PBE0-D3(BJ)//ωB97X-D3(BJ) run on the gas-phase dissociative electron attachment e⁻ + NiCl2(py) → NiCl(py)⁻ + Cl, py: pyridine (remark: not checked against measurements) finished: thermodynamic energy threshold E_thr at 0 K = 2.31 eV
PBE0-D3(BJ)//ωB97X-D3(BJ) run on the gas-phase reaction HfCl4 + cyclo[NHSiH2NHSiH2] → Hf(cyclo[NSiH2NHSiH2])Cl3 + HCl, second reactant: a molecular model of a silazane ring of two Si; surface modeled: silicon nitride (remark: not checked against measurements; a structure keeps a stray imaginary mode) finished: enthalpy of reaction at 298 K = 45.2 kJ/mol